DFT results

r2SCAN+rVV10 on r2SCAN geometries gives one impact of a neutral 50 eV Kr atom on Si(100)-(2×1), with one Cl on each dimer atom (incident along the normal, on a line that passes 1.91 Å from Si 1.2 Å below the top and 0.14 Å from Si 2.5 Å below the top, slab at 0 K, at the moment of the greatest force on the projectile) (remark: not checked against measurements; one trajectory, not a mean) a potential energy change ΔE_pot from the resting slab and far-off projectile of 17.73 eV.